Calculated properties

DFT (PBEsol) gives Mn1 Sb4 Se8 (R-3m) (under biaxial strain of +2.4% in the (0001) plane) a mean atomic volume of 26 Å³ per atom.
PET-MAD-S 1.6 (machine-learned potential) predicts that Ag2 F4 Zn1 (I4/mmm) has a mean atomic volume of 14 Å³ per atom.